Within DFT-r2SCAN, Al3GaP2As2 (Amm2) (-1.6% uniaxial strain along [100]) is found to have a lattice constant a of 3.879 Å, a lattice constant b of 7.883 Å, a lattice constant c of 11.22 Å, a density of 3.508 g/cm³, a mean distance to the nearest neighbour of 2.390 Å and a shortest distance from P to its first shell of neighbours of 2.373 Å. Na2InGaH4 (Amm2, #38) (+1.6% uniaxial strain along [001]) was studied in DFT-r2SCAN, where its lattice constant a equals 4.561 Å, its lattice constant b equals 4.978 Å, its lattice constant c equals 11.52 Å, its density equals 2.980 g/cm³, its mean distance to the nearest neighbour equals 1.900 Å and its shortest distance from Na to its first shell of neighbours equals 2.423 Å.